Computed values

| Compound | System | Method | Remark | Result |
|---|---|---|---|---|
| amorphous In-Ga-Zn-O (In:Ga:Zn = 5:1:6) | Zn atom (neighbours O at 1.92, 1.97, 1.97 and 2.04 Å; nearest metal Zn at 2.67 Å; 3.81 Å from the defect) at interstitial H (charge +1; as a hydroxyl; nearest metals Ga at 2.4 Å, In at 2.6 Å, Zn at 2.9 Å, In at 3.1 Å and In at 3.2 Å) | HSE06 on r²SCAN geometries | such values missed their lab check; a learned potential made the glass | ⁶⁷Zn quadrupole coupling constant (C_Q) 22.8 MHz; asymmetry ηQ of the quadrupole coupling tensor 0.75 |
| amorphous Ga-Zn mixed oxide with a molar Ga-to-Zn ratio of 1:2 | Zn atom (bonded to 3 O; to 4 O without the defect; 2.82 Å from the defect) at an O vacancy with one H 3.8 Å away (charge -1; as H on metal; the missing O was bonded to 2 Ga and 1 Zn; the metals nearest to the vacant site are Zn at 1.7 Å, Ga at 1.8 Å, Zn at 2.1 Å, Zn at 2.4 Å and Zn at 2.8 Å) | HSE06 on r²SCAN geometries | such values missed their lab check; a learned potential made the glass; metals trap two of the electrons, and in HSE06 such forms are almost never as stable as charge +1 | ⁶⁷Zn quadrupole coupling constant (C_Q) 55.5 MHz |
| amorphous In-Zn oxide (In:Zn = 1:5) | Zn atom (with a share of the trapped electrons; neighbours O at 1.96, 1.96 and 2.13 Å; nearest metal In at 2.61 Å; 4.0 Å from the defect) at interstitial H (charge -1; as a hydroxyl; nearest metals Zn at 2.3 Å, Zn at 2.3 Å, Zn at 2.5 Å, Zn at 2.5 Å and In at 2.6 Å) | LAK on r²SCAN geometries | such values missed their lab check; a learned potential made the glass; it may ionize in a larger cell; metals trap two of the electrons, and in HSE06 such forms are almost never as stable as charge +1 | ⁶⁷Zn quadrupole coupling constant (C_Q) 18.3 MHz; asymmetry ηQ of the quadrupole coupling tensor 0.62 |
| amorphous In-Ga-Zn-O (In:Ga:Zn = 1:3:6) | Zn atom (bonded to 5 O at 1.95 to 2.36 Å), pristine structure from quench run 5 | HSE06 on r²SCAN geometries | such values missed their lab check; a learned potential made the glass | ⁶⁷Zn quadrupole coupling constant (C_Q) -31.7 MHz |
| amorphous Ga-Zn oxide (Ga:Zn = 1:5) | Zn atom (bonded to 4 O at 1.93 to 2.01 Å), defect-free, quenched sample 7 | HSE06 on r²SCAN geometries | such values missed their lab check; a learned potential made the glass | ⁶⁷Zn quadrupole coupling constant (C_Q) 27.6 MHz |
| amorphous In-Ga-Zn-O (In:Ga:Zn = 1:1:4) | Zn atom (bonded to 5 O; to 4 O without the defect; 2.74 Å from the defect) at interstitial H (charge -1; as H on metal; nearest metals Zn at 1.8 Å, Ga at 1.8 Å, Zn at 2.2 Å, Zn at 2.5 Å and Zn at 2.7 Å) | LAK on r²SCAN geometries | such values missed their lab check; a learned potential made the glass; usually not the lowest form at this charge | ⁶⁷Zn quadrupole coupling constant (C_Q) -19.3 MHz |
| amorphous In-Zn mixed oxide with a molar In-to-Zn ratio of 1:1 | Zn atom (bonded to 4 O; 3.94 Å from the defect) at an O vacancy (charge +2; the missing O was bonded to 1 In and 3 Zn; nearest metals In at 1.9 Å, Zn at 2.2 Å, Zn at 2.6 Å, Zn at 3.0 Å and Zn at 3.3 Å) | HSE06 on r²SCAN geometries | such values missed their lab check; a learned potential made the glass; includes a lasting rearrangement of the glass; the sign means little, as η is near 1 | ⁶⁷Zn quadrupole coupling constant (C_Q) -18.0 MHz |
| amorphous In-Ga-Zn-O (In:Ga:Zn = 3:2:1) | Zn atom (bonded to 4 O; to 5 O without the defect; 3.80 Å from the defect) at an O vacancy holding one H (charge -1; as H on metal; the missing O was bonded to 1 In, 2 Ga and 1 Zn; nearest metals Ga at 1.8 Å, Ga at 2.2 Å, In at 2.5 Å, Ga at 3.0 Å and Zn at 3.2 Å) | LAK on r²SCAN geometries | such values missed their lab check; a learned potential made the glass; it may ionize in a larger cell; metals trap two of the electrons, and in HSE06 such forms are almost never as stable as charge +1; includes a lasting rearrangement of the glass; the sign means little, as η is near 1 | ⁶⁷Zn quadrupole coupling constant (C_Q) 22.3 MHz |
| amorphous In-Zn oxide (In:Zn = 1:2) | Zn atom (bonded to 4 O; 3.62 Å from the defect) at an O vacancy holding one H (charge -1; as H on metal; the missing O was bonded to 3 In and 2 Zn; nearest metals In at 1.8 Å, Zn at 2.1 Å, In at 2.3 Å, In at 2.8 Å and Zn at 2.9 Å) | HSE06 on r²SCAN geometries | such values missed their lab check; a learned potential made the glass; it may ionize in a larger cell; metals trap two of the electrons, and in HSE06 such forms are almost never as stable as charge +1; the sign means little, as η is near 1 | ⁶⁷Zn quadrupole coupling constant (C_Q) 5.5 MHz |
| amorphous Ga-Zn mixed oxide with a molar Ga-to-Zn ratio of 5:1 | Zn atom (bonded to 4 O; 3.07 Å from the defect) at interstitial H (charge +1; as a hydroxyl; nearest metals Ga at 2.4 Å, Ga at 2.4 Å, Ga at 2.5 Å, Ga at 2.9 Å and Zn at 3.1 Å) | LAK on r²SCAN geometries | such values missed their lab check; a learned potential made the glass | ⁶⁷Zn quadrupole coupling constant (C_Q) -16.3 MHz |
| amorphous In-Ga-Zn-O (In:Ga:Zn = 2:1:3) | Zn atom (bonded to 4 O; 3.10 Å from the defect) at an O vacancy (charge 0; the missing O was bonded to 2 In and 2 Zn; nearest metals In at 1.3 Å, Zn at 2.1 Å, In at 2.4 Å, Zn at 3.1 Å and Zn at 3.1 Å) | r2SCAN | such values missed their lab check; a learned potential made the glass | ⁶⁷Zn quadrupole coupling constant (C_Q) 15.5 MHz; asymmetry ηQ of the quadrupole coupling tensor 0.32 |
| amorphous In-Zn oxide (In:Zn = 5:1) | Zn atom (bonded to 4 O at 1.91 to 2.09 Å), defect-free, quenched sample 3 | r2SCAN | such values missed their lab check; a learned potential made the glass | ⁶⁷Zn quadrupole coupling constant (C_Q) -25.4 MHz; asymmetry ηQ of the quadrupole coupling tensor 0.61 |
| amorphous In-Zn mixed oxide with a molar In-to-Zn ratio of 1:3 | Zn atom (bonded to 4 O at 1.93 to 2.05 Å), pristine structure from quench run 5 | HSE06 on r²SCAN geometries | such values missed their lab check; a learned potential made the glass; the sign means little, as η is near 1 | ⁶⁷Zn quadrupole coupling constant (C_Q) 21.5 MHz |
| amorphous In-Ga-Zn oxide (In:Ga:Zn = 1:4:1) | Zn atom (bonded to 4 O; 3.25 Å from the defect) at an O vacancy holding one H (charge +1; as H on metal; the missing O was bonded to 1 In, 1 Ga and 1 Zn; nearest metals Ga at 1.9 Å, In at 2.1 Å, Zn at 2.2 Å, Ga at 3.5 Å and Zn at 3.6 Å) | HSE06 on r²SCAN geometries | such values missed their lab check; a learned potential made the glass | ⁶⁷Zn quadrupole coupling constant (C_Q) -20.2 MHz |
| amorphous In-Ga-Zn-O (In:Ga:Zn = 2:3:1) | Zn atom (bonded to 4 O; 3.46 Å from the defect) at an O vacancy (charge +2; the missing O was bonded to 1 In and 2 Ga; nearest metals Ga at 2.4 Å, In at 2.5 Å, Ga at 3.4 Å, In at 3.4 Å and Ga at 3.4 Å) | r2SCAN | such values missed their lab check; a learned potential made the glass; includes a lasting rearrangement of the glass | ⁶⁷Zn quadrupole coupling constant (C_Q) -26.5 MHz; asymmetry ηQ of the quadrupole coupling tensor 0.32 |
| amorphous In-Ga-Zn-O (In:Ga:Zn = 1:3:2) | Zn atom (bonded to 5 O; 3.61 Å from the defect) at interstitial H (charge -1; as a hydroxyl; nearest metals Zn at 2.3 Å, Zn at 2.4 Å, Ga at 2.6 Å, In at 2.6 Å and In at 3.0 Å) | r2SCAN | such values missed their lab check; a learned potential made the glass; metals trap two of the electrons, and in HSE06 such forms are almost never as stable as charge +1; the sign means little, as η is near 1 | ⁶⁷Zn quadrupole coupling constant (C_Q) 10.7 MHz; asymmetry ηQ of the quadrupole coupling tensor 0.93 |
| amorphous Ga-Zn oxide (Ga:Zn = 1:1) | Zn atom (neighbours O at 1.93, 1.99, 2.01 and 2.05 Å; nearest metal Zn at 3.16 Å; 2.34 Å from the defect) at interstitial H (charge +1; as a hydroxyl; nearest metals Zn at 2.3 Å, Ga at 2.6 Å, Ga at 2.6 Å, Zn at 2.6 Å and Zn at 2.7 Å) | LAK on r²SCAN geometries | such values missed their lab check; a learned potential made the glass; the sign means little, as η is near 1 | ⁶⁷Zn quadrupole coupling constant (C_Q) 12.4 MHz; asymmetry ηQ of the quadrupole coupling tensor 0.87 |
| amorphous In-Ga-Zn-O (In:Ga:Zn = 3:1:1) | Zn atom (bonded to 4 O; 3.79 Å from the defect) at an O vacancy with one H 2.2 Å away (charge -1; as H on metal; the missing O was bonded to 2 In and 1 Zn; the metals nearest to the vacant site are In at 1.6 Å, Zn at 1.7 Å, In at 2.4 Å, Ga at 3.3 Å and In at 3.5 Å) | HSE06 on r²SCAN geometries | such values missed their lab check; a learned potential made the glass; it may ionize in a larger cell; metals trap two of the electrons, and in HSE06 such forms are almost never as stable as charge +1 | ⁶⁷Zn quadrupole coupling constant (C_Q) 20.5 MHz |
| amorphous In-Ga-Zn-O (In:Ga:Zn = 2:1:2) | Zn atom (bonded to 4 O at 1.87 to 2.00 Å), pristine structure from quench run 7 | HSE06 on r²SCAN geometries | such values missed their lab check; a learned potential made the glass; the sign means little, as η is near 1 | ⁶⁷Zn quadrupole coupling constant (C_Q) -19.7 MHz |
| amorphous In-Zn mixed oxide with a molar In-to-Zn ratio of 2:1 | Zn atom (bonded to 5 O; 3.69 Å from the defect) at interstitial H (charge -1; as H on metal; nearest metals Zn at 1.7 Å, In at 2.1 Å, In at 2.2 Å, In at 3.0 Å and In at 3.0 Å) | r2SCAN | such values missed their lab check; a learned potential made the glass; usually not the lowest form at this charge | ⁶⁷Zn quadrupole coupling constant (C_Q) 14.1 MHz; asymmetry ηQ of the quadrupole coupling tensor 0.72 |
| amorphous In-Ga-Zn oxide (In:Ga:Zn = 1:1:2) | Zn atom (bonded to 4 O at 1.92 to 2.05 Å), defect-free, quenched sample 8 | HSE06 on r²SCAN geometries | such values missed their lab check; a learned potential made the glass | ⁶⁷Zn quadrupole coupling constant (C_Q) -24.9 MHz |
| amorphous Ga-Zn mixed oxide with a molar Ga-to-Zn ratio of 2:1 | Zn atom (bonded to 4 O; 2.52 Å from the defect) at interstitial H (charge -1; as a hydroxyl; nearest metals Ga at 2.5 Å, Zn at 2.5 Å, Ga at 2.5 Å, Ga at 2.7 Å and Ga at 2.8 Å) | r2SCAN | such values missed their lab check; a learned potential made the glass; metals trap two of the electrons | ⁶⁷Zn quadrupole coupling constant (C_Q) -13.3 MHz; asymmetry ηQ of the quadrupole coupling tensor 0.30 |
| amorphous InGaZnO4 (cooled at 3 K/ps) | Zn atom (neighbours O at 1.89, 2.00 and 2.07 Å; H at 1.56 Å; nearest metal Zn at 2.71 Å; 1.56 Å from the defect) at an O vacancy holding one H (charge -1; as H on metal; the missing O was bonded to 2 In and 1 Zn; nearest metals In at 1.8 Å, In at 1.9 Å, Zn at 2.2 Å, Ga at 3.3 Å and Zn at 3.5 Å) | HSE06 on r²SCAN geometries | such values missed their lab check; a learned potential made the glass; it may ionize in a larger cell; metals trap two of the electrons, and in HSE06 such forms are almost never as stable as charge +1; the sign means little, as η is near 1 | ⁶⁷Zn quadrupole coupling constant (C_Q) -20.6 MHz; asymmetry ηQ of the quadrupole coupling tensor 0.90 |
| amorphous In-Ga-Zn-O (In:Ga:Zn = 5:1:3) | Zn atom (bonded to 5 O; 3.13 Å from the defect) at an O vacancy holding one H (charge -1; as H on metal; the missing O was bonded to 1 In, 1 Ga and 1 Zn; nearest metals Zn at 1.5 Å, In at 2.1 Å, Ga at 2.5 Å, Zn at 3.3 Å and Zn at 3.4 Å) | r2SCAN | such values missed their lab check; a learned potential made the glass; it may ionize in a larger cell; metals trap two of the electrons, and in HSE06 such forms are almost never as stable as charge +1 | ⁶⁷Zn quadrupole coupling constant (C_Q) 19.8 MHz; asymmetry ηQ of the quadrupole coupling tensor 0.67 |